Calculated properties

Within harmonic transition-state theory on optB88-vdW//rev-vdW-DF2, Al(CH3)3_ads + MoF5_ads → Al(CH3)3F_ads + MoF4_ads over Mo(110) (remark: the same calculation in rev-vdW-DF2 missed its lab check on barriers; only an estimate, as no saddle converged; further bonds break past the saddle) is found to have a log10 of the forward rate constant in site⁻¹ s⁻¹ at 200 °C and unit coverages of 6.4, a log10 of the forward rate constant in site⁻¹ s⁻¹ at 300 °C and unit coverages of 7.8, a log10 of the forward rate constant in site⁻¹ s⁻¹ at 400 °C and unit coverages of 8.7 and a 300 °C reverse rate constant per site at unit coverages, log10(k/s⁻¹) of 2.7.
the reaction CH3NH2* → CH3* + NH2* on Al/Cu-terminated η2-CuAl(001) (axes b < c < a) was studied in harmonic transition-state theory on RPBE//rev-vdW-DF2, where its log10 of the forward rate constant in s⁻¹ at 200 °C equals -6.1, its log10 of the forward rate constant in s⁻¹ at 300 °C equals -2.7, its log10 of the forward rate constant in s⁻¹ at 400 °C equals -0.3, its 300 °C reverse rate constant per site at unit coverages, log10(k/s⁻¹) equals -12.4 and its log₁₀ of the surface reaction probability per collision from the gas phase at 300 °C equals -13.0.
the reaction CH2NH2* → CH2* + NH2* on Ni/Si-terminated NiSi(010) (axes b < a < c) was studied in harmonic transition-state theory on r2SCAN+rVV10//rev-vdW-DF2 (remark: the same calculation in rev-vdW-DF2 missed its lab check on barriers), where its log10 of the forward rate constant in s⁻¹ at 200 °C equals 1.6, its log10 of the forward rate constant in s⁻¹ at 300 °C equals 3.8, its log10 of the forward rate constant in s⁻¹ at 400 °C equals 5.4 and its 300 °C reverse rate constant per site at unit coverages, log10(k/s⁻¹) equals -1.8.
the reaction H2O2* → OOH* + H* on Rh(111) precovered with 3.0 PF3 per nm² (1.01 nm² cell) was studied in harmonic transition-state theory on r2SCAN+rVV10//rev-vdW-DF2 (remark: the same calculation in rev-vdW-DF2 missed its lab check on clean surfaces' barriers; only an estimate, as no saddle converged; the slab's lower magnetic state isn't used; further bonds break past the saddle), where its log10 of the forward rate constant in s⁻¹ at 200 °C equals 9.0, its log10 of the forward rate constant in s⁻¹ at 300 °C equals 9.5 and its log10 of the forward rate constant in s⁻¹ at 400 °C equals 9.9.
Within harmonic transition-state theory on RPBE//rev-vdW-DF2, the reaction Pt(CH3)3(Cp)* → Pt(cyclo[CCHCHCHCH])(CH3)3* + H* on Si-terminated PtSi(011) (axes b < a < c) precovered with 2.5 H per nm² (slab area 1.58 × 10⁻¹⁴ cm² per cell) (remark: may be too fast, as any rise to the separated fragments isn't counted; the reactant is unbound in this method, so this means little) is found to have a log10 of the forward rate constant in s⁻¹ at 200 °C of 4.3, a log10 of the forward rate constant in s⁻¹ at 300 °C of 5.7 and a log10 of the forward rate constant in s⁻¹ at 400 °C of 6.7.
the formation of Mo(NH3)(PF3)3* and PF3* from Mo(NH3)(PF3)4* on the Mo/N-terminated (001) facet of β-phase Mo2N was studied in harmonic transition-state theory on optB88-vdW//rev-vdW-DF2 (remark: the same calculation in rev-vdW-DF2 missed its lab check on barriers; only an estimate, as no saddle converged), where its log10 of the forward rate constant in s⁻¹ at 200 °C equals 9.3, its log10 of the forward rate constant in s⁻¹ at 300 °C equals 9.8, its log10 of the forward rate constant in s⁻¹ at 400 °C equals 10.1 and its 300 °C reverse rate constant per site at unit coverages, log10(k/s⁻¹) equals -1.8.
the reaction Al(N(CH3)2)Cl* → Al(N(CH3)2)* + Cl* on Al-terminated Ni2Al3(10-11) was studied in harmonic transition-state theory on rev-vdW-DF2 (remark: this method missed its lab check on barriers), where its log10 of the forward rate constant in s⁻¹ at 200 °C equals 7.9, its log10 of the forward rate constant in s⁻¹ at 300 °C equals 8.7, its log10 of the forward rate constant in s⁻¹ at 400 °C equals 9.3 and its 300 °C reverse rate constant per site at unit coverages, log10(k/s⁻¹) equals 8.8.
Within harmonic transition-state theory on rev-vdW-DF2, the reaction (Cp)* → cyclo[CCHCHCHCH]* + H* on Si-terminated HfSi(210) (axes b < c < a) (remark: this method missed its lab check on barriers) is found to have a log10 of the forward rate constant in s⁻¹ at 200 °C of -0.3, a log10 of the forward rate constant in s⁻¹ at 300 °C of 1.9, a log10 of the forward rate constant in s⁻¹ at 400 °C of 3.5 and a 300 °C reverse rate constant per site at unit coverages, log10(k/s⁻¹) of 1.7.
the reaction SiHF2* → SiF2* + H* on Si-terminated ZrSi2(021) (axes c < a < b) was studied in harmonic transition-state theory on RPBE//rev-vdW-DF2, where its log10 of the forward rate constant in s⁻¹ at 200 °C equals 5.9, its log10 of the forward rate constant in s⁻¹ at 300 °C equals 7.1, its log10 of the forward rate constant in s⁻¹ at 400 °C equals 8.0 and its 300 °C reverse rate constant per site at unit coverages, log10(k/s⁻¹) equals 3.1.
Within harmonic transition-state theory on rev-vdW-DF2, the dissociation of adsorbed CH3C(CH2)OH into adsorbed CH3C(CH2)O and H on Pt(111) (remark: this method missed its lab check on barriers) is found to have a log10 of the forward rate constant in s⁻¹ at 200 °C of 7.3, a log10 of the forward rate constant in s⁻¹ at 300 °C of 8.2, a log10 of the forward rate constant in s⁻¹ at 400 °C of 8.9, a 300 °C reverse rate constant per site at unit coverages, log10(k/s⁻¹) of 7.3 and a log₁₀ of the surface reaction probability per collision from the gas phase at 300 °C of 0.0.
the reaction Ni(CH2CHCH2)(Cp)* → Ni(CH2CHCH2)* + (Cp)* on Al/Ni-terminated NiAl(110) precovered with 3.0 (Cp) per nm² (slab area 1.64 × 10⁻¹⁴ cm² per cell) was studied in harmonic transition-state theory on optB88-vdW//rev-vdW-DF2 (remark: the same calculation in rev-vdW-DF2 missed its lab check on clean surfaces' barriers; the barrier may be too high, as the path starts above the reactants' lowest state; DFT didn't follow the whole path; may be too fast, as any rise to the separated fragments isn't counted), where its log10 of the forward rate constant in s⁻¹ at 200 °C equals -10.8, its log10 of the forward rate constant in s⁻¹ at 300 °C equals -6.7, its log10 of the forward rate constant in s⁻¹ at 400 °C equals -3.9 and its log10 of the reactive sticking probability at 300 °C, assuming no blocking by the layer equals -18.1.
AlH(CH3)2* dissociation to Al(CH3)2* and H* on the Al/Ir-terminated IrAl(110) surface at a preadsorbed Cl coverage of 7.8 nm⁻² (slab area 1.02 × 10⁻¹⁴ cm² per cell) was studied in harmonic transition-state theory on r2SCAN+rVV10//rev-vdW-DF2 (remark: the same calculation in rev-vdW-DF2 missed its lab check on clean surfaces' barriers; an adsorbed state may be short-lived; it may split as it lands; the saddle has no imaginary mode on a rigid slab; the layer rearranges into a higher form than its reference, and a lower one may exist; the saddle is mainly another motion than the bond's breaking), where its log10 of the forward rate constant in s⁻¹ at 200 °C equals 13.0, its log10 of the forward rate constant in s⁻¹ at 300 °C equals 13.1 and its log10 of the forward rate constant in s⁻¹ at 400 °C equals 13.1.